First-principles data

Task: estimate the vdW-DF3-opt1 result for Ti2Si2WC5 (space group P3m1).
Answer: formation energy per atom 0.03 eV atom⁻¹